DFT results

## IrV(BO3)2 (space group R-3)
r2SCAN+U results
theoretical least direct gap: 1.24 eV
theoretical band gap with spin-orbit coupling: 1.10 eV

## TiTaO4 (titanium tantalum oxide) (space group Pmn2_1, no. 31)
DFT (r2SCAN) results
density: 7.19 g/cm³
energy above competing phases: 37 meV/atom
cohesive energy: 7.11 eV/atom
states at Fermi level: 0.18 per eV per atom

## Ra2HfO4 (space group Pbam)
hybrid DFT (HSE06) results
theoretical band gap: 4.0 eV

## ZnBe3Se4 (zinc beryllium selenide) (space group I-42m, no. 121), temperature: 300
Boltzmann equation in r2SCAN+rVV10 results
mean lattice thermal conductivity at 300 K by the Boltzmann equation in r2SCAN: 26.59 W/(m K)
lattice thermal conductivity in r2SCAN with dispersion forces at 300 K in the worst direction: 25.7 W/(m K)
ratio of the best direction's lattice thermal conductivity to the worst's at 300 K by the Boltzmann equation in r2SCAN: 1.05
mean width of the phonons, as a share of their frequency, at 300 K by the Boltzmann equation in r2SCAN: 0.44 %
share of the lattice thermal conductivity that is tunnelling between modes at 300 K by the Boltzmann equation in r2SCAN: 0.55 %

## GaAl2C (gallium aluminum carbide) (space group P3m1, no. 156)
DFT (r2SCAN) results
formation energy: 0.1 eV/atom

## TiFeSb (titanium iron antimonide) (space group F-43m, no. 216)
DFT (r2SCAN) results
formation energy: -0.4 eV/atom

## FeC2 (iron carbide) (space group P-6m2, no. 187)
DFT (r2SCAN) results
theoretical band gap: 0.0 eV

## LiNbO2 (lithium niobium oxide) (space group R3m, no. 160)
r2SCAN+rVV10 results
theoretical band gap: 1.9 eV

## Ba2AuSn16 (space group Fd-3m)
DFT (r2SCAN) results
lowest optical vibration: 32 cm⁻¹
highest vibration at Γ, without the longitudinal shift: 177 cm⁻¹
frequency of Ba in step with its own copies: 45 cm⁻¹

## MnRu4Ga2Ge6 (manganese ruthenium gallium germanide) (space group I4_122, no. 98)
DFT (r2SCAN) results
theoretical band gap: 0.0 eV

## ZnInPTe (space group R3m, no. 160), (01-15) face
DFT (r2SCAN) results
remark: may be polar
surface energy: 0.7 J/m2

## AgCu2Sc3TeSe5 (space group P31m)
DFT (r2SCAN) results
volume: 23 Å³/atom